Computed values

| formula | case | theory | remark | out-of-plane polar cation–anion displacement in cation layer 2 [Å] | out-of-plane polar cation–anion displacement in cation layer 3 [Å] | out-of-plane polar cation–anion displacement in cation layer 4 [Å] | out-of-plane polar cation–anion displacement in cation layer 5 [Å] | out-of-plane polar cation–anion displacement in cation layer 6 [Å] | out-of-plane polar cation–anion displacement in cation layer 7 [Å] |
|---|---|---|---|---|---|---|---|---|---|
| ferroelectric Pca2_1 Hf$_{0.5}$Zr$_{0.5}$O$_2$(001) film sandwiched between Ti-terminated TiN(111) electrodes under short-circuit conditions | 8 cation planes thick, ordered alloy, rock-salt TiN strained to fit the film, abrupt single-domain model, polarization counted from cubic fluorite, with 1/6 O added for each outermost cation at its top interface, polarized away from the top interface, planes counted from the interface that the polarization points away from | r2SCAN+rVV10 | not checked against measurements; the film became distorted at an interface | 0.26 | 0.27 | 0.27 | 0.27 | 0.27 | 0.18 |
| MFM capacitor at 0 V (ferroelectric: Pca21 HfO$_2$ (001), both electrodes: Si-terminated CoSi$_2$ (001)) | 8 cation planes thick, fluorite-type CoSi2 strained to fit the film, abrupt single-domain model, polarization counted from cubic fluorite, planes counted from the interface that the polarization points away from | r2SCAN+rVV10 | not checked against measurements; the electrode is strained by up to 5.6% | 0.28 | 0.29 | 0.29 | 0.29 | 0.29 | 0.28 |
| ferroelectric Pca2_1 Hf$_{0.5}$Zr$_{0.5}$O$_2$(001) film sandwiched between B-terminated ZrB$_2$(0001) electrodes under short-circuit conditions | 8 cation planes thick, ordered alloy, AlB2-type ZrB2 strained to fit the film, abrupt single-domain model, polarization counted from cubic fluorite, planes counted from the interface that the polarization points away from | r2SCAN+rVV10 | not checked against measurements | 0.31 | 0.33 | 0.33 | 0.34 | 0.35 | 0.33 |
| zero-bias MIM junction of FE Hf$_{0.5}$Zr$_{0.5}$O$_2$(001) (Pca2_1) with W(110) on both sides | 8 cation planes thick, ordered alloy, bcc W strained to fit the film, abrupt single-domain model, polarization counted from cubic fluorite, with 1/2 O removed and 1/2 F added for each outermost cation at its top interface, polarized toward the top interface, planes counted from the interface that the polarization points away from | r2SCAN+rVV10 | not checked against measurements | 0.29 | 0.30 | 0.30 | 0.31 | 0.31 | 0.31 |
| zero-bias MIM junction of FE Hf$_{0.5}$Zr$_{0.5}$O$_2$(001) (Pca2_1) with Ir(110) on both sides | 8 cation planes thick, ordered alloy, fcc Ir strained to fit the film, abrupt single-domain model, polarization counted from cubic fluorite, polarized from bottom to top, with one O moved from the film's outermost layer into the electrode at the bottom interface, one per 79 Å², neutral cell, planes counted from the interface that the polarization points away from | r2SCAN+rVV10 | not checked against measurements | 0.30 | 0.31 | 0.31 | 0.31 | 0.32 | 0.33 |
| ferroelectric Pca2_1 HfO$_2$(001) film sandwiched between W-terminated WN(0001) electrodes under short-circuit conditions | film thickness 8 cation planes, NiAs-type WN electrodes strained to the film, sharp interfaces, single domain, cubic fluorite reference for P, plane index increasing in the direction of P | r2SCAN+rVV10 | not checked against measurements; the electrode is strained by up to 6.7% | 0.29 | 0.30 | 0.30 | 0.31 | 0.31 | 0.31 |
| (001)-oriented polar orthorhombic ZrO$_2$ film (space group Pca2_1) between two short-circuited RuAl(110) electrodes | film thickness 8 cation planes, CsCl-type RuAl electrodes strained to the film, sharp interfaces, single domain, cubic fluorite reference for P, plane index increasing in the direction of P | r2SCAN+rVV10 | not checked against measurements | 0.30 | 0.31 | 0.31 | 0.31 | 0.32 | 0.33 |
| ferroelectric Pca2_1 Hf$_{0.5}$Zr$_{0.5}$O$_2$(001) film sandwiched between N-terminated NbN(111) electrodes under short-circuit conditions | 8 cation planes thick, ordered alloy, rock-salt NbN strained to fit the film, abrupt single-domain model, polarization counted from cubic fluorite, planes counted from the interface that the polarization points away from | r2SCAN+rVV10 | not checked against measurements; an electrode reconstructed | 0.41 | 0.36 | 0.37 | 0.38 | 0.39 | 0.40 |